Crystal, Space group, Case, Functional, Remark, ΔE_f [eV]
Na₃BN₂, "P2₁/c, #14", "neutral interstitial nitrogen, 24-site supercell, all Δμ = 0 relative to the elemental phases", MACE-MPA-0+D3(BJ) (machine-learned potential), -, 2.01
Sn₂HfGeO₈, "Pm, #6", "neutral tin vacancy (site 2 of 2), 24-site supercell, all Δμ = 0 relative to the elemental phases", PBE, doubtful, 11.74
silica, "Pna2₁, #33", "neutral lithium interstitial, 24-atom supercell, Si-rich conditions", PBE, -, 1.46
Hg₂La, "P6/mmm, #191", "neutral lanthanum vacancy, -1% biaxial (0001) strain, 36-atom supercell, La-rich conditions", r2SCAN+D4, doubtful: it includes the strain energy of another functional's geometry, 2.18
BiSnSbTe₄, "C2/m, #12", "neutral bismuth vacancy, 42-site supercell, all Δμ = 0 relative to the elemental phases", PET-OMat-S (machine-learned potential), doubtful: it includes the strain energy of another functional's geometry, 1.57
Ta4Co2N, Fd-3m, "neutral Co vacancy, 28-atom cell, from the pure elements", r²SCAN, doubtful: it includes the strain energy of another functional's geometry, 2.03
Ge4SSe3, -, "neutral Se vacancy (site 2 of 3) in a sheet, 32-atom cell, from the pure elements", PET-OMat-S (machine-learned potential), doubtful: it relaxed to a cell whose proportions differ from the given one's by over 8%, 2.04
Zr₂CN, "P4/mmm, #123", "neutral carbon vacancy, 32-site supercell, all Δμ = 0 relative to the elemental phases", PET-OMat-S (machine-learned potential), -, 1.43
TaBiBa₂O₆, "R3̄, #148", "neutral tantalum vacancy, 40-site supercell, all Δμ = 0 relative to the elemental phases", r²SCAN, doubtful: it includes the strain energy of another functional's geometry, 12.12
boron subphosphide, "R3̄m, #166", "neutral boron vacancy (next to 6 B), 28-atom supercell, P-rich conditions", PBE, -, 4.53
HgNa₄P₂, "R3̄m, #166", "neutral sodium vacancy (10-fold site), 28-site supercell, all Δμ = 0 relative to the elemental phases", LDA, doubtful: it includes the strain energy of another functional's geometry, 1.82
ordered Ge₀.₇₅Si₀.₂₅, "R3̄m, #166", "neutral lithium interstitial, 32-atom supercell, Ge-rich conditions", PBEsol, -, 0.16
NiCo₃Si₈, "I4/mmm, #139", "neutral carbon interstitial, 24-site supercell, all Δμ = 0 relative to the elemental phases", PBE, -, 3.59
tetragonal tungsten disilicide, -, "neutral tungsten vacancy, 27-atom supercell, Si-rich conditions", PBE, -, 2.17
Cd2HgZnTe4, I-4, "neutral Te-on-Hg antisite, 40-atom cell, from the pure elements", PBE, -, 1.52
K₂Sb₂ZrS₆, "P3̄, #147", "neutral antimony vacancy, 33-site supercell, all Δμ = 0 relative to the elemental phases", PBEsol, -, 2.50
fluorite-type NbH2, Fm-3m, "neutral Nb vacancy, 48-atom cell, Nb-rich", PBEsol, doubtful: it includes the strain energy of another functional's geometry, 1.98
GeSb₂Se₂Te₂, "R3m, #160", "neutral tellurium vacancy (next to 3 Ge and 3 Sb), 28-site supercell, all Δμ = 0 relative to the elemental phases", SCAN, doubtful: it includes the strain energy of another functional's geometry, 1.52
AlMgB₄, "Immm, #71", "neutral magnesium vacancy, 24-site supercell, all Δμ = 0 relative to the elemental phases", PET-OMAD-S (machine-learned potential), -, 1.86
CaKCO₃F, "P6̄m2, #187", "neutral calcium vacancy, 28-site supercell, all Δμ = 0 relative to the elemental phases", r²SCAN, -, 11.06
SnGe7Si4, P3m1, "neutral Si vacancy (site 3 of 4), 48-atom cell, from the pure elements", MACE-MPA-0 (machine-learned potential), -, 1.48
SnCa₂Ge₂, "P4/mbm, #127", "neutral calcium vacancy, 30-site supercell, all Δμ = 0 relative to the elemental phases", r²SCAN, -, 3.09
MoTaS₄, "P6̄m2, #187", "neutral molybdenum on the sulfur site (next to 3 Mo), 24-site supercell, all Δμ = 0 relative to the elemental phases", rev-vdW-DF2, -, 3.95
AuPd, "R3̄m, #166", "neutral oxygen interstitial, Au-rich limit, 32-atom supercell under +1% (0001) biaxial strain ({111} of the parent cubic lattice)", PBEsol, doubtful, 1.00
ordered Cd₀.₅Zn₀.₅Se₀.₅Te₀.₅, "R3m, #160", "neutral tellurium vacancy, 28-site supercell, all Δμ = 0 relative to the elemental phases", LDA, doubtful: it includes the strain energy of another functional's geometry, 3.48
ordered In₀.₄Ga₀.₆Sb, "P1, #1", "neutral antimony vacancy (site 2 of 5), 30-site supercell, all Δμ = 0 relative to the elemental phases", PBE, doubtful, 1.73
silver arsenide, "P6₃/mmc, #194", "neutral interstitial silver, 24-atom supercell, Ag-rich conditions", PET-OMAD-S (machine-learned potential), -, 1.46
Nb₂Se₃, "P1̄, #2", "neutral selenium vacancy (5-fold site), 30-atom supercell, Se-rich conditions", PBE, -, 3.10
strontium titanate, "P6₃/mmc, #194", "neutral strontium vacancy (9-fold site), 30-site supercell, all Δμ = 0 relative to the elemental phases", SevenNet-0 (machine-learned potential), -, 7.90
BiInSe3, -, "neutral In vacancy in a sheet, 20-atom cell, from the pure elements", MACE-MPA-0 (machine-learned potential), -, 3.16
AlGa₃In₂N₆, "P3m1, #156", "neutral indium vacancy (site 1 of 2), 36-site supercell, all Δμ = 0 relative to the elemental phases", r2SCAN+D4, -, 5.99
half-Heusler PtScSb, -, "neutral platinum vacancy, 24-site supercell, all Δμ = 0 relative to the elemental phases", PET-OMat-S (machine-learned potential), -, 2.23